DFT results

According to DFT-HSE06, N substituting for O adjacent to a H interstitial defect in ZnO (zinc oxide) (charge +1, spin 1/2, about Cs symmetry, nucleus: Zn with 3 O at 1.90 to 1.93 Å and 1 H at 2.09 Å, 2.76 Å from the atom with the most spin) (remark: the isotropic part lacks core polarization) has an isotropic part of the zinc-67 hyperfine coupling of -8.52 MHz and an axial component (A∥ − A_iso)/2 of the ⁶⁷Zn hyperfine tensor of 0.94 MHz.
According to DD-PBE0 on HSE06 geometries, Si substituting for Ga adjacent to a F interstitial defect in InGaZnO4 (IGZO) in P2/m (Ga and Zn ordered in rows, charge +1, spin 1/2, about C1 symmetry, nucleus: Zn with 5 O at 1.95 to 2.17 Å, 2.0 Å from the atom with the most spin) (remark: a lower, rearranged state exists; the isotropic part lacks core polarization) has an isotropic part of the zinc-67 hyperfine coupling of -23.7 MHz and an axial component (A∥ − A_iso)/2 of the ⁶⁷Zn hyperfine tensor of 0.88 MHz.